## Nb2V4ZnAl (P4/mmm, No. 123)
r2SCAN meta-GGA results
maximum local magnetic moment: 2.02 μ_B
magnetic polarization J: 0.00 T
absolute DOS spin polarization at EF: 0.0 %
energy advantage of parallel spin alignment over the best alternative arrangement: -289 meV per magnetic atom

## vanadium oxydifluoride (Cc, No. 9)
r2SCAN+rVV10 results
maximum local magnetic moment: 0.72 μ_B
magnetic polarization J: 0.00 T
energy advantage of parallel spin alignment over the best alternative arrangement: -3 meV per magnetic atom

## VFe2B2 (Pmmn)
r2SCAN meta-GGA results
remark: the magnetic order is undecided
maximum local magnetic moment: 2.84 μ_B
magnetic polarization J: 1.26 T
absolute DOS spin polarization at EF: 5 %
energy advantage of parallel spin alignment over the best alternative arrangement: 2 meV per magnetic atom

## NaNi2O4 (R-3m, No. 166)
r2SCAN meta-GGA results
maximum local magnetic moment: 1.61 μ_B
magnetic polarization J: 0.00 T
energy advantage of parallel spin alignment over the best alternative arrangement: -8 meV per magnetic atom

## ScTiO3 (R32, No. 155)
r2SCAN meta-GGA results
remark: the magnetic order is undecided
maximum local magnetic moment: 0.63 μ_B
magnetic polarization J: 0.21 T
energy advantage of parallel spin alignment over the best alternative arrangement: 2 meV per magnetic atom

## Li3BaCd (Fmm2)
r2SCAN meta-GGA results
maximum local magnetic moment: 0.05 μ_B
magnetic polarization J: 0.02 T
absolute DOS spin polarization at EF: 23 %

## Mn2Cr3O10 (P42/mnm, No. 136)
r2SCAN+U results
remark: the magnetic order is undecided
maximum local magnetic moment: 2.57 μ_B
magnetic polarization J: 0.00 T
absolute DOS spin polarization at EF: 0.0 %
energy advantage of parallel spin alignment over the best alternative arrangement: -2 meV per magnetic atom

## KMg2Mn2As3 (P4mm, No. 99)
r2SCAN meta-GGA results
maximum local magnetic moment: 4.06 μ_B
magnetic polarization J: 0.00 T
energy advantage of parallel spin alignment over the best alternative arrangement: -350 meV per magnetic atom

## AgTiO3 (Pbcm)
r2SCAN meta-GGA results
remark: the magnetic order is undecided
maximum local magnetic moment: 0.29 μ_B
magnetic polarization J: 0.00 T

## AgMn2GaSe4 (Pmn21, No. 31)
r2SCAN+rVV10 results
maximum local magnetic moment: 4.22 μ_B
magnetic polarization J: 0.00 T
energy advantage of parallel spin alignment over the best alternative arrangement: -80 meV per magnetic atom

## LaYAl2 (P21/m)
r2SCAN meta-GGA results
maximum local magnetic moment: 0.10 μ_B
magnetic polarization J: 0.06 T
absolute DOS spin polarization at EF: 17 %
energy advantage of parallel spin alignment over the best alternative arrangement: 10 meV per magnetic atom

## Ac2CoMnO6 (P63mc, No. 186)
r2SCAN+U results
maximum local magnetic moment: 2.68 μ_B
magnetic polarization J: 0.00 T
energy advantage of parallel spin alignment over the best alternative arrangement: -33 meV per magnetic atom